Crystal & Space group & System & Theory & Remark & ΔM_tot per vacancy [μ_B] \\
\hline
titanium niobium silicide Ti2NbSi & Cmcm, #63 & neutral Ti vacancy (VTi) & DFT-r2SCAN & - & 0.00 \\
chromium iridium oxide CrIrO4 & Cmmm, #65 & neutral O vacancy (VO) & DFT-r2SCAN & - & -0.47 \\
InCuSiTe4 & I-4, #82 & neutral Te vacancy (VTe) & DFT-r2SCAN & - & 0.00 \\
rhombohedral perovskite AlPrO3 & - & neutral O vacancy (VO) & r2SCAN+rVV10 & 4f moments left out & 0.00 \\